r²SCAN predicts that monoclinic CaCu₂SiTe₃S (Cm, No. 8) has a calculated Kane energy at the minimum direct band gap of 0.44 eV.
r²SCAN predicts that the (12-32) surface of Sr3CaGe8 (R32) has a surface energy γ of 0.67 J m-2.
PBEsol predicts that the (11-20) surface of Hf2RuAl3 (P63/mmc) has a surface energy γ of 2.06 J m-2.
Meep, on r2SCAN+U with the gap of HSE06 predicts that tetragonal Cu₄O₃ (copper oxide) (I4₁/amd, No. 141) has a wire-grid polarizer extinction ratio at 365 nm of 10.7 dB and a pass-axis transmittance of the wire grid at 365 nm of 77 %.
Boltzmann equation in PET-MAD, on a structure that the potential relaxed and DFT didn't, with Sr's mass set to 40.1 predicts that monoclinic SrCa₅O₆ (strontium calcium oxide) (C2/m, No. 12) (temperature: 600, mass of: Sr, mass: 40.1) has a mean phonon thermal conductivity at 600 K from ML-potential Boltzmann transport with mass substitution on one element of 5.55 W/(m K), a largest eigenvalue of the κ_l tensor at 600 K (Peierls–Boltzmann equation, machine-learned force field, mass of one species rescaled) of 6.41 W/(m K), a lattice thermal conductivity along the least conductive direction at 600 K (BTE, machine-learned potential, atomic mass of one element changed) of 4.56 W/(m K), a lattice thermal conductivity anisotropy ratio κ_max/κ_min at 600 K (BTE, machine-learned potential, one element's mass changed) of 1.41, an average isotopically pure lattice thermal conductivity at 600 K (BTE, machine-learning potential, atomic mass of one element changed) of 5.57 W/(m K) and a mean relative phonon linewidth at 600 K (BTE, machine-learning potential, one element's mass changed) of 4.88 %.
r²SCAN predicts that cubic OsAs₁₂O₂₀ (I23, No. 197) has a CB to CB+1 separation ΔE at the CBM k-point of 0.36 eV, a closest approach in energy of the top valence band to the next lower band around the VBM of 0.00 eV, a lowest hole effective mass in any crystal direction of 4.80 m0, a highest hole effective mass in any crystal direction of 4.80 m0, an energy separation between the VBM and the opposite-spin valence band edge of 0.00 eV and an energy separation between the highest and second-highest valence bands at the VBM k-point of 0.00 eV.
r²SCAN predicts that orthorhombic Sc-Rh-Sn compound ScRh₂Sn₂ (Pmmn, No. 59) has a magnetic moment of 0.00 μB/atom.
r2SCAN+rVV10 predicts that tetragonal AgCuHgGeTe₄(103) (I-4, No. 82) has a surface energy γ of 0.45 J m-2.
r²SCAN predicts that the (111) surface plane of orthorhombic CuRuO₄ (copper ruthenium oxide) (Cmmm, No. 65) has an electron work function of 6.33 eV.
r2SCAN's bands fitted to HSE06's (with spin-orbit coupling) predicts that orthorhombic MgCd₂O₃ (magnesium cadmium oxide) (Cmc2₁, No. 36) has an E_g used (HSE06+SOC) of 2.27 eV.
HSE06 gives fluoborite (Mg₃(BO₃)F₃) a calculated E_g of 7.59 eV.
r²SCAN predicts that Ba3Lu2O6 (Cmce) has an atomic volume of 18.0 Å³ per atom.